Simulation summary

We ran HSE06 on a pair made of silicon incorporated on the gallium sublattice and a gallium vacancy defect in As1 Ga1 (ground-state structure at each charge state q) (remark: it may have changed its form) and found that its ΔE_f at -2% biaxial strain in the (001) plane, lowest-energy defect orientation, q = -1, E_F = E_VBM is -390 meV.